Simulation summary

Ir/Co1/Ni3/Co1/Rh1/Zn1/Ag1 (ε = −2.5%) / Quantum ESPRESSO (ultrasoft) / work function: 4.88 eV
Ag(100)|NiO|NiO|NiO at +0.4% strain / our DFT code (r2SCAN) / work function: 3.82 eV / ordering energy: 129 meV / film's stress: 6.15 N/m / work of separation: 0.981 J/m²
gold (100) surface with successive layers of MgO, NiO and MgO at a compressive strain of 2% / our DFT code (PBE) / work function: 3.49 eV / ordering energy: 194 meV / film's stress: -6.58 N/m / work of separation: 0.476 J/m²
Ag(100)/MgO/NiO/NiO stack under 1.5% compressive strain / PBE+U / work function: 3.56 eV / ordering energy: 72.9 meV / work of separation: 0.322 J/m²